Simulation summary

Within SCAN+rVV10, Mg2NH in Fd-3m is found to have a median energy of the optical transitions of 6.056 eV.
the Sn2AgNi3Sb (0 1 0) surface in Cm (4.1 Å film) was studied in DFT-HSE06, where its calculated band gap equals 0.00 eV.
The point defect Au_Mg^0 in AlAu5Mg in P4/mmm (28-atom cell, from the pure elements) was studied in OFR2 (remark: doubtful: it includes the strain energy of another functional's geometry), where its defect formation energy equals 1.65 eV.
Within DFT-PBEsol, GaPt12Mn3 in P4/mmm is found to have a bulk modulus of 250 GPa.
Within SevenNet-0+D3(BJ) (machine-learned potential), the B8 BaO (10-10) surface (9.7 Å film) is found to have a surface energy of 0.70 J/m2.
The point defect Ta_Nb (5-fold site) in gamma-Nb4N3 in I4/mmm (1 in 20) was studied in MACE-MPA-0 (machine-learned potential), where its substitution energy equals -0.06 eV.
Within DFT-PBEsol, Cu6Ni3Co in C2 is found to have a net moment of 0.26 μB/atom.
Within SevenNet-0 (machine-learned potential), HfSi2O6 in C2/c is found to have a shear modulus (Hill average) of 54.30 GPa, a Young's modulus (Hill average) of 137.1 GPa and a Poisson's ratio (Hill average) of 0.263.